First-principles data

[r2SCAN] (100)-oriented Y5SiSe4 surface (I4/m), slab thickness = 13.6 Å: specific surface energy = 1.01 J/m²
[HSE06] (100)-oriented FeYB surface (P4/nmm), slab thickness = 7.0 Å (remark: doubtful: it includes the strain energy of another functional's geometry): specific surface energy = 1.92 J/m²
[SG4] InNiSb (F-43m), (110) surface, 4.4 Å film (remark: doubtful: it includes the strain energy of another functional's geometry): specific surface energy = 0.87 J/m²
[PBEsol] Sr3Au2Sn2 (C2/m), (001) surface, 15.1 Å film: specific surface energy = 0.73 J/m²